{"formula": "a-HfO₂ with a surface OH coverage of 6.7 per nm²", "case": "reaction O-[C3H9Si]* + ZrCp(NMe2)3 → O-Zr(C5H5)(NMe2)2* + [C3H9Si]NMe2 (ZrCp(NMe2)3 = (cyclopentadienyl)tris(dimethylamido)zirconium) at a full inhibitor layer of (dimethylamino)trimethylsilane (bound by SiMe3(NMe2) + H* → SiC3H9* + C2H7N; 2.5 per nm²), less one molecule per cell,, A = 1.19 nm² per cell", "xc": "r2SCAN+rVV10", "remark": "not checked against measurements; one patch of a glass that a learned potential made", "E(adsorbed products) − E(separated reactants) [eV]": -1.37, "reaction energy between isolated reactants and isolated products [eV]": -0.70}